DFT results

harmonic transition-state theory on optB88-vdW//rev-vdW-DF2 predicts that the reaction Al(CH3)* → Al* + CH3* on Al/Ir-terminated IrAl(110) precovered with 9.8 Al per nm² (periodic surface cell of 1.02 square nanometres) (remark: the same calculation in rev-vdW-DF2 missed its lab check on clean surfaces' barriers; the search may have missed a lower arrangement of the layer) has a log10 of the backward rate constant in s⁻¹ (300 °C, per site at unit coverages) of 5.8.

rev-vdW-DF2 gives the reaction SiH2Br2* → SiH2Br* + Br* on Si-terminated ZrSi2(021) (axes c < a < b) (remark: not checked against measurements) a reaction energy (each species adsorbed separately) of -1.69 eV.

r2SCAN predicts that a Si dangling bond (backed by three C) with added OH near the interface of SiO2 on the polar faces of 4H-SiC (model 2) (at a depth of 0.8 Å in 4H-SiC, measured from interface 1 between its Si face (0001) and SiO₂) (remark: one site in one model; the site was built around H, so may be tight; a lower structure may be missing; its depth differs with its charge; not checked against measurements) has a passivation reaction energy (negative if exothermic) exchanging atoms with O2 molecules and H2 molecules (Fermi level at mid-gap of 4H-SiC) of -4.43 eV and a passivation reaction energy (negative if exothermic) from H2O, releasing 1/2 H2 (Fermi level at mid-gap of 4H-SiC) of -1.94 eV.

harmonic transition-state theory on optB88-vdW//rev-vdW-DF2 gives the reaction Rh(Cp)* → Rh(cyclo[CCHCHCHCH])* + H* on Rh(100) (remark: the same calculation in rev-vdW-DF2 missed its lab check on barriers; an adsorbate's ring lies on the surface, and has nearly left its metal) a log10 of the backward rate constant in s⁻¹ (300 °C, per site at unit coverages) of 4.5.